DFT results

Crystal	Space group	Case	Method	Remark	Formation energy per atom [eV atom⁻¹]	observed
Co3Cu3Sn2	Amm2	-	PET-OMat-S (machine-learned potential)	-	0.1	-
monoclinic Ga2Ag3	#12	-	WC	doubtful: it includes the strain energy of another functional's geometry	0.1	-
Cu3AgGe2S4Se2	P1	-	LDA	doubtful: it includes the strain energy of another functional's geometry	-0.3	-
Cs2SiF6	Fm-3m	-	SevenNet-l3i5 (machine-learned potential)	-	-3.2	formation enthalpy -2801 kJ/mol (298 K)
ZrTaC2	P-3m1	-	MS1	-	-0.7	-
rhombohedral Sn3GeSi10	#160	-	PBEsol	-	0.1	-
Mo2SSe3	Pmm2	-	r²SCAN+D3(BJ)	-	-0.8	-
triclinic PtCuF6	#2	-	r2SCAN	-	-1.7	-
hexagonal Lu2MgB6	#194	-	r2SCAN	-	-0.5	-
orthorhombic Zn4SSe3	#25	-	PET-OMat-S+D3(BJ) (machine-learned potential)	-	-0.7	-
trigonal GeSi2C3	#156	-	r2SCAN	doubtful: it includes the strain energy of another functional's geometry	0.6	-
tetragonal WTiNa2N4	#82	-	WC	-	-1.1	-
Ti5Cr	Cmmm	-	WC	doubtful: it includes the strain energy of another functional's geometry	0.0	-
tetragonal TaScCa2O6	#123	-	SevenNet-0+D3(BJ) (machine-learned potential)	-	-3.2	-
monoclinic Ga2Co4Y2La	#12	-	PBEsol	-	-0.4	-
Zr8Fe3Pt	C222	-	OFR2	doubtful: it includes the strain energy of another functional's geometry	-0.3	-
hexagonal Al3Pd2	#194	-	MS0	-	-0.7	-
trigonal AlGaN2	#156	ordered, space group P3m1, 38% unlike pairs	PBEsol	-	-1.1	-
Al3S4	C2/m	-	RPA@r²SCAN	-	-1.2	-
cubic Pt4YBa	#216	-	PET-OMAD-S (machine-learned potential)	-	-0.8	-
hexagonal GaPbNb4C2	#187	-	PET-MAD-S 1.6 (machine-learned potential)	-	-0.5	-
rhombohedral InV2N	#160	-	SG4	-	-0.7	-
orthorhombic KCsS	#62	-	PET-OMat-S+D3(BJ) (machine-learned potential)	-	-1.2	-
FeB-type HfSi	-	-	HSE06	-	-0.9	formation enthalpy -142 kJ/mol, or -0.737 eV/atom (298 K)